free-standing wz-AlN(0001) (bulk space group P6_3mc, thickness of 7 cation layers), 2×2 cell, 3 OH⁻ on the positive face and 3 H⁺ on the negative face, 1 Lu substituting Al per 33 Å² cell, dopants in the outermost cation layer of the positive face by one-shot HSE06 on r²SCAN+rVV10 orbitals and geometries (remark: the same calculation in r2SCAN+rVV10 missed its lab check; includes a lasting rearrangement of the host) -> Lu dopant segregation energy referenced to the mid-film position, negative for favorable segregation -3.167 eV per Lu
a-HfO$_2$ (6.7 OH/nm²), band of the O-H stretch of hydrogen-bonded OH bonded to two Hf (one mode per cell) at the reacting site before the step O-HfCl3* + H2O → O-HfCl2(OH)* + HCl (earlier: HfCl4 binds at O-H and loses Cl as HCl), computational cell 1.2 nm² in area by rev-vdW-DF2 (remark: one small patch, and a learned potential made the glass) -> average length of the bonds undergoing the stretching vibration 1.039 angstrom
hexagonal La$_2$O$_3$, C at the O position, spin-polarized, total moment 0 μB at charge state +4 and 1 μB at charge state +3, not the lowest-energy structure but a metastable one at charge state +4 by DD-r²SCAN (remark: one charge is never the lowest (negative U); the host also self-traps holes; such barriers missed their lab check, and real ones can be far lower) -> E$_b$,p (classical, CC diagram, q = +3 before capture) 0.55 eV, Marcus barrier for hole capture in charge state +3 0.55 eV
Ge(100)-(2×1), with one SH and one H on each dimer, and every SH on the same side of the row, band of the S-H stretch of weakly hydrogen-bonded SH bonded to Ge (one mode per cell) at the reacting site before the step S-H* + HfCl4 → S-HfCl3* + HCl, 1.3 nm² cell by r²SCAN+rVV10 (remark: not checked against measurements) -> out-of-plane IR intensity per cell 0.1 km/mol
amorphous SiO2 with 1.4 free OH per nm², etch step (*O)SiF3 + H2O(g) → *OH + SiF3(OH)(g) (H2O breaking the last Si-O back bond; once the site has reacted with 2 HF), at the Si that starts bonded to F at 1.56, F at 1.57, F at 1.58 and O at 1.59 Å, whose 1.59 Å bond breaks, 1.45 nm² cell by HSE06-D3(BJ)//r²SCAN+rVV10 with a ωB97M-V cluster correction (remark: r2SCAN+rVV10 missed its lab check on barriers; a higher saddle may lie on the way; one patch of a glass that a learned potential made; one site of one small amorphous model; the surface is metastable, as it has a lower form) -> ΔE‡ relative to the adsorbed reactants 1.15 eV, barrier height relative to the separated reactants 0.58 eV, reverse activation barrier with respect to the adsorbed final state 1.03 eV
cubic InP (F-43m), Sn at the In position, ground-state structure at each charge state q by HSE06 -> defect relaxation volume in charge state +1 at E$_F$ = E$_{VBM}$ 1.4 Å3, relaxation volume at charge +1, Fermi level at the bottom of the conduction band 15.6 Å3, strain derivative of the defect formation energy, dE_f/dε, for biaxial tension in the (001) plane, q = +1, E$_F$ at the VBM -6 meV/%, strain coefficient of the formation energy for uniaxial stress along [110], tension positive, charge state q = +1, E$_F$ = VBM -3 meV/%
beta-Ga$_2$O$_3$ (C2/m), Sn–Mg complex ($\mathrm{Sn_{Ga}}$–$\mathrm{Mg_{Ga}}$), charge +1, spin 1/2, on the Ga site with 6 O at a mean 2.00 Å and the Ga site with 6 O at a mean 2.00 Å, about C1 symmetry, nucleus: O with 2 Ga at 1.92 to 2.09 Å and 1 Mg at 2.12 Å, with the most spin by HSE06 -> isotropic ¹⁷O HFCC -52.5 MHz, anisotropic ¹⁷O hyperfine coupling constant b (A∥ = a + 2b) -129 MHz, nuclear quadrupole coupling constant of ¹⁷O -14.1 MHz, η 0.42, local spin population from Voronoi analysis 0.874 electrons, site-projected net spin of s character (PAW sphere) 0.013 electrons
monoclinic ZrO2 (P21/c), Al on Zr's site next to Cl on O's site, charge +1, spin 1/2, on the O site with 3 Zr at a mean 2.09 Å, about C1 symmetry, nucleus: Cl with 1 Al at 2.31 Å, 2 Zr at 2.52 to 2.55 Å and 1 O at 2.63 Å, part of the defect, 2.63 Å from the atom with the most spin by PBEsol on HSE06 geometries (remark: this charge is never the stable one; the isotropic part lacks core polarization; in a test radical the isotropic part was over 25% off the all-electron value) -> isotropic hyperfine parameter A$_{iso}$ of chlorine-35 6.60 MHz, axial part b of the chlorine-35 hyperfine interaction (where A∥ = a + 2b) 13.7 MHz
B3 AlAs, diffusion of the $\mathrm{Ge_{Al}}$-$\mathrm{Vac_{Al}}$ complex, path: the lowest for long-range travel, charge -2 by HSE06 (remark: not checked against measurements) -> lowest principal value of the elastic dipole difference, saddle point minus orientation-averaged ground state (positive = expansive) -3.5 eV, middle eigenvalue of ΔP = P$_{saddle}$ − ⟨P$_{ground}$ state⟩, with ⟨ ⟩ the average over orientations (positive for lattice expansion) -1.9 eV, largest eigenvalue of ΔP$_{ij}$ = P$_{ij}$(saddle) − ⟨P$_{ij}$(ground state)⟩ averaged over orientations (positive for lattice expansion) 5.0 eV
bare (111)-oriented copper surface, O atom (bonded to 3 Cu of the surface) of the adsorbed product of the step OH* → O* + H* (earlier: OH is adsorbed alone), adsorbate coverage of 1.14 per nm² by PBEsol ΔSCF on r²SCAN+rVV10 geometries (remark: not checked against measurements; the product may have lower forms) -> XPS chemical shift of O 1s vs. O bonded to 2 H in H$_2$O(g) (adsorbate-free surface work function added) -5.97 eV
the aqueous reaction H2O2 + Si(OH)3(SbH2) → H2O + Si(OH)3(OSbH2), undissociated molecules at 1 mol/L in pure water, no explicit solvent by PBE0-D3(BJ)/SMD//B3LYP-D4 (remark: checked against only a few measurements) -> ΔG of reaction (25 °C) -412.6 kJ mol⁻¹
wurtzite GaN, F–As complex ($\mathrm{F_{i}}$–$\mathrm{As_{N}}$), charge 0, spin 1/2, about Cs symmetry, nucleus: As with 1 F at 2.15 Å and 4 Ga at 2.30 to 2.40 Å, part of the defect and with the most spin by PBEsol on HSE06 geometries (remark: this charge is never the stable one; the isotropic part lacks core polarization; in a test radical the isotropic part was over 25% off the all-electron value) -> A$_{iso}$(⁷⁵As) 92.3 MHz, b(⁷⁵As) (anisotropic hf term, A∥ = a + 2b) 148 MHz
RuSi (Pm-3m), Ar interstitial defect, Ar replaces Si and the displaced Si goes off-lattice (lowest-energy site), 8 Ru/7 Si neighbours, vs. Ar gas by r²SCAN+rVV10 on rescaled r²SCAN geometries (remark: not checked against measurements; the small cell strains the interstitial, raising its energy) -> solution energy without ZPE correction 13.51 eV, solution energy including r2SCAN zero-point energy 13.56 eV
BN, primary B recoil, h-BN structure, bonded to 3 N, 192-atom cell, 0 K, r2SCAN+rVV10 lattice parameters, PKA direction [-0.54 -0.46 1 0.4] in four-index notation, 43° off-bond, 0.8 Å impact parameter on the B atom 5.0 Å ahead, individual trajectory, recoil energy 32.6 eV by PBEsol on r²SCAN geometries (remark: not checked against measurements; run without spin, though a magnetic state lies lower) -> total formation energy of the relaxed residual defects 13.54 eV
SiCl$_2$CH$_3$* dissociating to CH$_3$* + SiCl$_2$* on Mo/Si-terminated tetragonal MoSi$_2$ (110) by RPBE//rev-vdW-DF2 -> E$_{TS}$ − E$_{IS}$, with the adsorbed reactant as initial state 1.28 eV
Ru (P6$_3$/mmc), solute element Mn at the (0001)-oriented free surface, close-packed B step with a triangular microfacet, on unreconstructed stepped (01-19) with terraces averaging 10.5 Å wide between alternating A- and B-type steps, one Mn every 8.1 Å along the step, referenced to substitutional Mn on a mid-terrace top-layer Ru site by r²SCAN+rVV10 on rescaled PBEsol geometries (remark: not checked against measurements; a single point with large forces left, so relaxing it would change the energy; relaxed with another moment than this method's; this functional magnetizes the slab) -> substitutional site energy at a step-edge Ru position -0.19 eV, site energy E$_{site}$ of an impurity substituting for an outermost-layer Ru atom at the bottom of the step 0.47 eV, site energy E$_{site}$ as an adatom attached to the step edge (bulk reference for the extra host Ru atom) 0.09 eV, E$_{site}$ (solute adatom on the terrace, μ_Ru = E$_{bulk}$ per atom) 0.66 eV
aqueous acid attack by H$_3$O⁺ on cluster-modeled SiO$_2$ (SiF$_3$-OSi(OH)$_3$) with hydrolytic Si-O bond rupture, explicit solvation by 4 further H2O, 1 mol dm⁻³ etchant, by an associative mechanism by LC-ωPBE-D3(BJ)/SMD//B3LYP-D4 (remark: this method missed its lab check; probably too high, as the hydronium must stay beside the bond) -> fourth transition-state free energy with respect to infinitely separated reactants (silicon–oxygen bond cleavage, 25 °C) 50.7 kJ mol⁻¹, ΔG$_{PC}$ relative to isolated reactants (T = 25 °C) 38.1 kJ mol⁻¹
ordered Ga$_{0.75}$Al$_{0.25}$P (P-43m), Ru interstitial defect, alloy with an ordered atomic arrangement by DD-RSH-CAM (remark: a lower state may be missing; a further charge may be stable; this method missed its lab check) -> most positive stable charge state 2 e
fluorinated α-Al$_2$O$_3$(0001), 15.3 F nm⁻² in bridging sites, recoil ejection of AlF from the surface, AlF (bridging ligands included) given a 7.416 eV kick normal to and out of the surface, 3 Al-O, 2 Al-F and 1 F-Al bonds to the surface, Al lying 0.84 Å below the top atom, 1.37 nm² lateral cell, 0 K, one MD run, desorbing fragment = kicked atoms with retained ligands, minus any that broke loose by r²SCAN molecular dynamics (remark: may be off, as the trajectory didn't conserve energy well) -> kinetic energy of the departing fragment along the surface normal at t = 9.66 fs 5.33 eV, kinetic energy of the departing fragment along the surface normal at t = 23.48 fs 2.95 eV, kinetic energy of the departing fragment along the surface normal at t = 39.44 fs 1.73 eV, kinetic energy of the departing fragment along the surface normal at t = 59.3 fs 1.70 eV, kinetic energy of the departing fragment along the surface normal at t = 77.01 fs 1.26 eV, kinetic energy of the departing fragment along the surface normal at t = 106.74 fs 0.32 eV
an O vacancy near the interface of Al2O3 on As-terminated GaAs(001), 2.2 Å into the amorphous Al2O3 from interface 1, the upper As-terminated (001) face of GaAs against Al2O3, at a site bonded to 4 Al by r2SCAN (remark: one site in one model; a metastable level in HSE06; includes a wider rearrangement of the stack; not converged with the cell's size; the same calculation in HSE06 missed its lab check) -> thermodynamic charge transition level ε(+1/0) referenced to the GaAs valence band maximum 0.10 eV
SiH$_3$CH$_3$(ads) → CH$_3$(ads) + SiH$_3$(ads) on NbSi$_2$(10-12) (Si termination, Cl precoverage 9.1 nm⁻²), slab area 1.53 × 10⁻¹⁴ cm² per cell by harmonic transition-state theory on RPBE//rev-vdW-DF2 (remark: the surface itself rearranges; an adsorbed state may be short-lived; the layer has a lower arrangement that the search missed; the layer rearranges into a lower form than its reference; the search may have missed a lower arrangement of the layer; may include a further rebuilding of the surface; only an estimate, as no saddle converged; the reactant is unbound in this method, so this means little) -> log10 of the forward rate coefficient in s⁻¹ at 200 °C -12.1, log10 of the forward rate coefficient in s⁻¹ at 300 °C -8.3, log10 of the forward rate coefficient in s⁻¹ at 400 °C -5.7
Cd-substituted SiGe (F-43m, 3.12% Cd occupancy on the Ge site, 7.3×10²⁰ cm⁻³), periodically doped ordered alloy, neutral impurities, r2SCAN cell parameters from before doping, excluding SOC by HSE06 on r²SCAN geometries (remark: not checked against measurements; its carriers are neither clearly free nor bound; the valence band edge is ill-defined) -> calculated ⟨E⟩ − E$_v$ of the minority-spin impurity band in the bandgap 0.36 eV, calculated offset from the valence band maximum to the lower edge of the minority-spin in-gap dopant band 0.18 eV, calculated upper edge of the minority-spin impurity band in the gap, measured from the valence band maximum 0.58 eV, occupation of the minority-spin impurity band in the band gap 0.0 %, weight of the minority-spin in-gap impurity states on the Cd site 15 %, weight of the minority-spin in-gap impurity band on the neighbors of Cd 25 %
reaction Ni(Me-amd)2(g) + Si2H6(g) → NiSi2(s) + 2 HMe-amd(g) + 2 H2(g), HMe-amd: N,N'-dimethylacetamidine, Me-amd: N,N'-dimethylacetamidinate by optB88-vdW//rev-vdW-DF2 (remark: this method missed its lab check, putting depositions too far uphill) -> E$_{elec}$(products) − E$_{elec}$(reactants) -2.48 eV, ΔG$_{rxn}$ (200 °C, each gas at 1 bar) -3.39 eV, ΔG$_{rxn}$ (300 °C, each gas at 1 bar) -3.61 eV, ΔG$_{rxn}$ (400 °C, each gas at 1 bar) -3.82 eV
β-Si$_3$N$_4$(10-10) slab capped with 4.5 NH$_2$/nm² and 4.5 NH/nm², etch step (*N)3Si(NH2) + HCl(g) → (*N)3SiCl + NH3(g) (HCl replacing NH2), simulation box with 1.32 nm² in-plane area by rev-vdW-DF2//r²SCAN+rVV10 (remark: r2SCAN+rVV10 missed its lab check on barriers; a higher saddle may lie on the way; a lower path may exist; the saddle covers only a later part of the step; the saddle covers only part of the step) -> reverse activation barrier with respect to the adsorbed final state 0.51 eV
vacancy-compensated Nd-doped Pca2₁ HfO$_2$, Nd on 6.25% of cation sites and vacancies on 1.56% of O sites, biaxially strained (+2%) (111) film, single Hf$_{30}$Nd$_2$O$_{63}$ SQS, coherent polarization reversal by exchange of the polar and nonpolar spacer layers by r²SCAN+rVV10 (remark: not checked against measurements; another path to the same state is lower) -> ΔE$_{sw}$ (switching barrier) 65.7 meV per formula unit
CH$_3$OH adsorbed on Rh(211) precovered with 1.7 hfac per nm², 1.78 nm² cell, hfac: hexafluoroacetylacetonate by rev-vdW-DF2 (remark: this method missed its lab check on clean surfaces; the layer has a lower arrangement that the search missed; the search may have missed a lower arrangement of the layer) -> adsorption energy, with more negative values meaning stronger binding -1.21 eV
Ni at the coincidence interface of Ir(111) with N-terminated TiN(111), one solute atom per 1.02 nm², matched at 16:13 surface cells, rotated by 13.9°, TiN strained by 0.8% and 0.8% by r2SCAN (remark: not checked against measurements; an idealized interface, with no sites tried inside the TiN) -> ΔE$_{seg}$ (free surface) for a solute moving from a bulk Ir substitutional site onto the Ir fracture surface, negative if bound -1.68 eV
La-substituted Pbca ZrO$_2$ (antipolar orthorhombic), La/(all cations) = 6.25%, compensating O vacancy site fraction = 1.56%, film constrained in plane to the (111) net of the polar phase, biaxially strained by 0%, own lowest-energy orientation, alloy modeled by one Zr$_{30}$La$_2$O$_{63}$ SQS by r2SCAN (remark: not checked against measurements) -> shortest edge length of the pseudo-cubic unit cell 5.078 angstrom, intermediate pseudocubic lattice parameter 5.139 angstrom, pseudocubic long-axis length 5.302 angstrom
gaseous IrF3Cl, name: chlorotrifluoroiridium by binary-encounter-Bethe (BEB) theory on G0W0 levels//ωB97X-D3(BJ) (remark: not checked against measurements) -> total electron ionization cross section at 100 eV 11.5 Å², total electron ionization cross section at 200 eV 10.1 Å², total electron ionization cross section at 500 eV 6.41 Å², total electron ionization cross section at 1000 eV 4.02 Å²
SnO$_2$ with an amorphous structure, reaction Sn-O + HBr → Sn-Br + H-O of one molecule with one Sn-O bond, one 2.23 Å Sn–O bond, chosen for its low transition state, attacked Sn coordinated to 6 O, leaving O coordinated to 3 Sn, angles 99° and 147° to the bond, before the molecule is introduced by r²SCAN+rVV10 (remark: a learned potential made the glass) -> q$_{Bader}$(attacked Sn) 2.54 e, Bader charge of the leaving oxygen -1.29 e
HfS2 (P-3m1), 1T polytype, in tension along [2-1-10], other stresses relaxed by r²SCAN+rVV10 (remark: on a k-mesh that may miss the band edges; past the first instability in r2SCAN+rVV10) -> calculated band gap at 25.6% tensile strain 0.11 eV
MgO (Fm-3m), Os on Mg's site, net spin 1 μB at charge +1 and 0 μB at charge 0 by DD-r²SCAN (remark: the carrier changes its orbital on the way; from an extrapolated curve; such barriers missed their lab check, and real ones can be far lower) -> E$_b$,p (classical, CC diagram, q = 0 before capture) 2.26 eV